Computed values

| formula | symmetry | case | functional | remark | result |
|---|---|---|---|---|---|
| wurtzite indium mononitride | P6_3mc, No. 186 | S incorporated on the N sublattice (SN) | r2SCAN with HSE06 band edges | further charges may be stable; Its formation energy is below zero at every Fermi level, so either the crystal takes up this defect in bulk, or a competing phase that would limit it isn't listed | (+1/0) donor level above the valence band 0.67 eV; (+1/0) donor level below the conduction band 0.00 eV |
| PbTiO3 (lead(II) titanate) | C2/c, No. 15 | vacant O site (VO), site 8f at 0.1 0.32 0.42 | r2SCAN with HSE06 band edges | further charges may be stable | (+2/0) transition level above the valence band 2.98 eV; (+2/0) transition level below the conduction band 0.88 eV |
| Li2KAsSe4 | I-42m, No. 121 | Ba incorporated on the K sublattice (BaK) | r2SCAN+rVV10 with HSE06 band edges | further charges may be stable | (+1/0) donor level above the valence band 1.67 eV; (+1/0) donor level below the conduction band 0.12 eV |
| SrTiO3 | R-3c | Li on Sr's site | DD-RSH-CAM | By its imaginary polar vibration the perfect crystal would distort at 0 K, and these numbers are for the undistorted form | (+1/-1) transition level above the valence band 1.14 eV; (+1/-1) transition level below the conduction band 3.19 eV |
| alpha-NaFeO2-type potassium bismuth disulfide | - | vacant S site (VS) | DD-RSH-CAM | further charges may be stable | (+2/0) transition level above the valence band 1.73 eV; (+2/0) transition level below the conduction band 0.63 eV |
| c-elemental silicon | - | complex of H in an interstitial position and a substitutional P dopant (H_i–P_Si) | hybrid DFT (HSE06) | - | (+2/0) transition level above the valence band 0.14 eV; (+2/0) transition level below the conduction band 1.00 eV |
| Zn3HgSe4 | Pmn2_1, No. 31 | Se self-interstitial (Se_i) | r2SCAN+rVV10 with HSE06 band edges | - | (+1/0) donor level above the valence band 0.35 eV; (+1/0) donor level below the conduction band 1.34 eV |
| cubic antiperovskite Ca3GeO | Pm-3m | Ge vacancy | r2SCAN with HSE06 band edges | further charges may be stable | (+2/+1) double donor level above the valence band 0.48 eV; (+2/+1) double donor level below the conduction band 0.01 eV; (+1/0) donor level above the valence band 0.48 eV; (+1/0) donor level below the conduction band 0.00 eV |
| BiSrO2Br | Cmcm, No. 63 | vacant O site (VO) | hybrid DFT (HSE06) | further charges may be stable | (+2/0) transition level above the valence band 2.12 eV; (+2/0) transition level below the conduction band 2.14 eV; (0/-1) acceptor level above the valence band 3.90 eV; (0/-1) acceptor level below the conduction band 0.35 eV |
| Ti3O3N2 | Cm, No. 8 | C incorporated on the N sublattice (CN), site 2a at 0.56 0 0.36 | hybrid DFT (HSE06) | further charges may be stable | (+3/-1) transition level above the valence band 1.84 eV; (+3/-1) transition level below the conduction band 1.14 eV |
| o-hafnium(IV) oxide | Pca2_1, No. 29 | complex of Ti incorporated on the Hf sublattice and Al incorporated on the Hf sublattice (TiHf–AlHf) | hybrid DFT (HSE06) | the host may rearrange around Al_Hf–Ti_Hf(+1) | (+1/0) donor level above the valence band 0.62 eV; (+1/0) donor level below the conduction band 5.46 eV |
| RbSn2P3O12 | R-3, No. 148 | H in an interstitial position (H_i) | DD-RSH-CAM | - | (+1/-1) transition level above the valence band 6.33 eV; (+1/-1) transition level below the conduction band 1.99 eV |